Computed values

Ag at the Σ7 (321)[-111] symmetric tilt grain boundary in fcc Ir, substituting for Ir, 3.62 solute atoms per nm² / r2SCAN meta-GGA (remark: the solute changed the boundary's structure) / min. Ag-Ir interatomic distance, d_min: 2.77 Å / Ag solute Bader net charge: 0.25 e / change in grain boundary normal expansion with respect to the clean boundary: 0.20 Å